Simulation summary

Compound, Case, Functional, Remark, ⁹Be hyperfine eigenvalue with the smallest magnitude [MHz], ⁹Be hyperfine eigenvalue with the intermediate magnitude [MHz], Principal ⁹Be hyperfine coupling largest in magnitude [MHz]
cubic diamond (C), "substitutional Be complexed with interstitial H (Be_C–H_i), charge 0, spin 1/2, about Cs symmetry, nucleus: Be with 1 H at 1.25 Å and 4 C at 1.58 to 1.87 Å, part of the defect, 1.8 Å from the atom with the most spin", DFT-HSE06, probably depends on the cell's size, 3.74, 4.16, -4.68